Computed values

Crystal  Symmetry  System  Functional  Calculated energy band gap [eV]
ordered In0.2Ga0.8As0.4Sb0.6  I-4m2  -  HSE  0.45
LaHfAu2Ga2  P-6m2  (11-20) surface, 6.7 Å film  HSE  0.00